DFT results

Q: What does r2SCAN give for orthorhombic TaPd$_2$ (Immm, orthorhombic)?
A: The calculated band gap is 0.00 eV.

Task: estimate the r²SCAN+U+rVV10 result for monoclinic TlCu(SO$_4$)(OH) (P2$_1$/m, monoclinic).
Answer: calculated band gap 2.34 eV